First-principles data

* amorphous Hf2Si2O5N2, reaction Hf-N + NH3 → Hf-NH2 + H-N of one molecule with one Hf-N bond, at one 2 Å bond picked as typical, with the attacked Hf bonded to 5 O and 1 N, and the leaving N to 2 Si and 1 Hf at angles of 100° and 139° to the bond: r²SCAN on r²SCAN+rVV10 geometries (remark: the same calculation in r2SCAN+rVV10 missed its lab check on reaction energies; a learned potential made the glass; other bonds change too; the search is unsure in glasses with a metal; the attacked bond doesn't fully break) E(product) − E(empty glass) − E(free molecule) 0.61 eV
* bare TiN(100) slab, reaction [C4H9O3P]H* + MoO2Cl2 → [C4H9O3P]MoO2Cl* + HCl at a full inhibitor layer of butylphosphonic acid (bound by BuPO3H2 → PC4H10O3* + ½ H2; 5.6 per nm²), less one molecule per cell,, 1.78 nm² cell: r²SCAN+rVV10 (remark: not checked against measurements) energy of the adsorbed products relative to the separated reactants -0.56 eV, reaction energy from the separated reactants to the separated products -0.58 eV